Calculated properties

Compound; Space group; Theory; C_abs/V of a small sphere in water (400–700 nm) [μm²/μm³]; C_abs/V of a small sphere in water (700–1350 nm) [μm²/μm³]
IrCoNbMg; F-43m, cubic; DFT (r2SCAN); 7.5; 3.9
GaCu3Sr4; Pmm2, orthorhombic; DFT (r2SCAN); 39; 7.4
Nb5Sb4; I4/m, tetragonal; DFT (r2SCAN); 13; 4.9
Zr6C2N; P4_2/mnm, tetragonal; DFT (r2SCAN); 16; 8.2
Cu7Zn3; C2/m; DFT (r2SCAN); 28; 0.60
AgIrTe4; P2/m; r²SCAN+rVV10; 16; 4.1
PtMo2C; P-3m1, trigonal; DFT (r2SCAN); 12; 3.5
SnRh; P2_13, cubic; DFT (r2SCAN); 13; 4.3
SnAg3Mg2; P2/m, monoclinic; DFT (r2SCAN); 10; 3.1
Sr2PdSi; Amm2; DFT (r2SCAN); 25; 4.7
InMgSc; P6_3/mmc, hexagonal; DFT (r2SCAN); 16; 5.9
Ir3Te2Se4; C2/m, monoclinic; DFT (r2SCAN); 8.4; 3.1
Ga2Ba3Ge3; Cmcm, orthorhombic; DFT (r2SCAN); 11; 4.1
Ag6PdCa2; C2/m, monoclinic; DFT (r2SCAN); 41; 3.4
NaCl3; Pm-3n, cubic; DFT (r2SCAN); 84; 7.9
Zr4AlSi; I422; DFT (r2SCAN); 16; 5.8
ordered Mg0.5Zn0.5Zr; P4mm, tetragonal; DFT (r2SCAN); 13; 4.3
LaSbAs2; Cm, monoclinic; r²SCAN+rVV10; 10; 2.8
BaPt2; P6/mmm; DFT (r2SCAN); 9.0; 1.7
Au2CuPd2; C2/m, monoclinic; DFT (r2SCAN); 20; 4.8
ZrPt2; Pnma; DFT (r2SCAN); 11; 3.5
In12PdLa3; P4/mmm, tetragonal; DFT (r2SCAN); 15; 3.1
Ca3AgO4; Pm-3m; DFT (r2SCAN); 4.4; 43
YLaAs; I4/mmm, tetragonal; r²SCAN+rVV10; 21; 6.1